DFT results

hybrid DFT (HSE06) gives gold on a lattice site in Si (charge 0, spin 1/2, about C1 symmetry, nucleus: Au with 4 Si at 2.38 to 2.44 Å, part of the defect, 2.44 Å from the atom with the most spin) (remark: transition-metal guests' couplings missed their lab check; not the lowest state that a search found; the ground state is unsure; the orbital term is left out, and may be large) a principal ¹⁹⁷Au hyperfine value (smallest in size) of -7.07 MHz, a principal ¹⁹⁷Au hyperfine value (middle in size) of -42.6 MHz, a principal ¹⁹⁷Au hyperfine value (largest in size) of -80.5 MHz and a core-polarization part of the isotropic ¹⁹⁷Au hyperfine coupling of -4.11 MHz.